First-principles data

Q: What does r2SCAN+rVV10 give for tin platinum rhenium sulfide (SnPt2ReS8) (Cm)?
A: The density of states within about 0.4 eV of the Fermi level is 0.192 states/eV per atom, the spin polarisation near the Fermi level is 3.70 % and the largest spin moment on one atom is 1.580 μB.

Q: What does PBE+D3(BJ) give for Ti2Sn2S5Te3 (Pm)?
A: The density of states within about 0.4 eV of the Fermi level is 0.370 states/eV per atom.

Q: What does GGA-PBE give for W2Ta2GeSi7 (Pm)?
A: The density of states within about 0.4 eV of the Fermi level is 0.248 states/eV per atom.

Q: What does r²SCAN give for CoNi3Si8 (Pm-3m) (remark: doubtful)?
A: The density of states within about 0.4 eV of the Fermi level is 0.156 states/eV per atom.

Task: estimate the r²SCAN result for hafnium zirconium niobium nitride (Hf4ZrNbN6) (P3m1) ((0001) in-plane biaxial strain of +1.5%).
Answer: density of states within about 0.4 eV of the Fermi level 0.311 states/eV per atom, energy relative to the unstrained cell 7.116 meV/atom and mean in-plane stress, positive in tension 6.587 GPa

Task: estimate the TPSS result for tungsten niobium tin sulfide (WNb2SnS8) (C2/m).
Answer: density of states within about 0.4 eV of the Fermi level 0.384 states/eV per atom

Task: estimate the GGA-PBE result for titanium vanadium oxide (Ti3VO8) (C222) (uniaxial strain ε = -1% along [100]) (remark: doubtful).
Answer: density of states within about 0.4 eV of the Fermi level 0.275 states/eV per atom and spin polarisation near the Fermi level 91.40 %

Task: estimate the GGA-PBE result for the V-Mn-Fe compound VMnFe4 (P-6m2) (remark: doubtful).
Answer: density of states within about 0.4 eV of the Fermi level 1.315 states/eV per atom, spin polarisation near the Fermi level -1.68 % and largest spin moment on one atom 2.932 μB

Task: estimate the DFT-LDA result for ordered Zr0.25Ti1.75N (Cm).
Answer: density of states within about 0.4 eV of the Fermi level 0.528 states/eV per atom

Q: What does r²SCAN give for Mg3Cu3S5Se (P3m1)?
A: The density of states within about 0.4 eV of the Fermi level is 0.532 states/eV per atom.

Task: estimate the SCAN result for TaNb5As2P4 (Imm2) (uniaxial strain ε = +1% along [001]).
Answer: density of states within about 0.4 eV of the Fermi level 0.233 states/eV per atom

Task: estimate the PW91 result for zeta-Mn2N (Pbcn) (+2.4% uniaxial strain along [001]).
Answer: density of states within about 0.4 eV of the Fermi level 0.872 states/eV per atom, spin polarisation near the Fermi level 4.54 % and largest spin moment on one atom 1.989 μB
Experimentally, unstrained Mn2N (orthorhombic, Pbcn) has an ordered moment of 1.6 μB (for Mn, 120 K).